First-principles data

r2SCAN meta-GGA predicts that C substituting for O (site 3 of 4) in monoclinic LaTaO4 (P21/c) (3.12% C) has a total spin moment per cell of 2 μB and a largest local spin magnetic moment μ_spin of 1.080 μB.

TASK predicts that hexagonal ScAgSn (10-10) (No. 186) (7.9 Å thick) has a workfunction of 4.00 eV.

LAK predicts that wolframite-type MgWO4 (001) (9.9 Å thick) has an E_vac − E_VBM of 7.57 eV.

r2SCAN meta-GGA gives a Pb atom occupying a Pd lattice site (Pb_Pd) (site 2 of 2) in D022 Pd3In (1 of 24 replaced) a unit-cell parameter a of 4.085 angstrom, a lattice parameter c of 7.828 angstrom, an average distance from the dopant site to its 12 nearest neighbors of 2.907 angstrom and a relative change in mean atomic volume of 2.185 %.

DFT (PBEsol) gives a neutral Rh vacancy (13-fold site) in YHf2Rh3 (P4/mmm) (24-atom cell, from the pure elements) a ΔE_f of 2.35 eV.

TM predicts that Ga7Al7O13F (R3) has a N(E) within ~0.4 eV of E_F of 0.101 states/eV per atom.

r2SCAN meta-GGA predicts that a Nb atom occupying a Si lattice site (Nb_Si) in epsilon-FeSi-type NiSi (1 of 16 replaced) has a substitutional energy of 0.03 eV.

r2SCAN meta-GGA gives monoclinic Mg2Ge2PAs3 (No. 5) an electron effective mass of 0.13 m0.

r2SCAN meta-GGA gives monoclinic Mg2IrZn2 (001) (No. 15) (6.6 Å thick) a surface energy of 1.29 J/m^2.

HSE06 hybrid DFT gives a Co atom occupying an Al lattice site (Co_Al) (site 2 of 2) in trigonal Sc3In3Al2N8 (No. 156) (1 of 4 replaced) (remark: doubtful: it includes the strain energy of another functional's geometry) a substitutional energy of 3.80 eV.

TM predicts that a neutral Se monovacancy (V_Se) in monoclinic Sr4GeSeI2 (No. 10) (relative to the pure elements, supercell of 32 atoms) (remark: doubtful: it includes the strain energy of another functional's geometry) has a ΔE_f of 4.50 eV.

DFT (PBEsol) gives a Se atom occupying a Te lattice site (Se_Te) (next to 2 Pb and 4 Sn) in triclinic PbSnSTe (No. 1) (1 of 8 replaced) a unit-cell parameter a of 4.284 angstrom, a unit cell dimension b of 7.351 angstrom, a lattice parameter c of 7.533 angstrom, an average distance from the dopant site to its 6 nearest neighbors of 3.037 angstrom and a relative change in mean atomic volume of -1.041 %.

SOGGA11 predicts that rhombohedral BaCa3Sr4Cd8 (No. 160) (remark: doubtful) has a N(E) within ~0.4 eV of E_F of 0.789 states/eV per atom.

DFT (PBEsol) predicts that trigonal Sc3Pd2Cu (No. 164) has a N(E) within ~0.4 eV of E_F of 0.741 states/eV per atom, a shear modulus (VRH average) of 39.21 GPa, a Young's modulus (Voigt–Reuss–Hill average) of 105.7 GPa, a C11 of 173.7 GPa, a C12 of 90.09 GPa and a C13 of 82.79 GPa.

HSE06 hybrid DFT gives a Pt atom occupying an Ir lattice site (Pt_Ir) in trigonal IrSn (No. 164) (1 of 18 replaced) (remark: doubtful: it includes the strain energy of another functional's geometry) a substitutional energy of -0.95 eV.

DFT (PBEsol) predicts that orthorhombic Pt2B (010) (No. 70) (8.6 Å thick) has a workfunction of 5.44 eV.

vdW-DF2 gives orthorhombic CsC (010) (No. 62) (9.8 Å thick) (remark: doubtful: the cells may differ in a second way, such as a distortion that only some of them made, so their differences needn't come from the stated change) an electron affinity χ of 1.52 eV.

r2SCAN+D3(BJ) predicts that a sheet of Ga2Se3 (C2/m) (2 layers) has an electron affinity χ of 3.86 eV.

SOGGA predicts that monoclinic ordered In0.6Ga0.4P (No. 8) has a cell volume per atom of 23.0 Å³ per atom.

r2SCAN+D4 gives trigonal GaTeSiAs (No. 156) (remark: doubtful: it includes the strain energy of another functional's geometry) a formation energy per atom of -0.18 eV atom⁻¹.

DFT (PBEsol) gives tetragonal Zr2MnRh (110) (No. 123) (6.8 Å thick) an average nearest-neighbor distance of 2.696 angstrom, a height difference between the highest and lowest nuclei in the film of 4.648 angstrom and a shortest nearest-neighbor distance of 2.625 angstrom.

DFT (PBEsol) gives orthorhombic K3H2F (No. 71) a calculated bandgap of 3.62 eV.

DFT (PBEsol) gives tetragonal MgCdRh8Zn4Ge2 (No. 139) a longitudinal wave velocity of the polycrystalline aggregate of 5.418 km s⁻¹, a transverse wave speed c_T in a polycrystalline solid of 2.872 km s⁻¹ and an elastic Debye temperature θ_D of 399.3 K.

r2SCAN+D3(BJ) predicts that a Si atom occupying a Se lattice site (Si_Se) in stannite-type Cu2ZnGeSe4 (1 of 16 replaced) has a calculated E_gap (HOMO-LUMO) of 0.000 eV.